Calculated properties

Crystal; System; Theory; Remark; Quadrupole coupling C_Q of ⁷¹Ga [MHz]; Field-gradient asymmetry η
amorphous InGaZnO4 of low density (5.53 g/cm³); Ga atom (bonded to 4 O at 1.81 to 1.86 Å), defect-free, quenched sample 7; r²SCAN; "such values missed their lab check; a learned potential made the glass"; 12.2; 0.82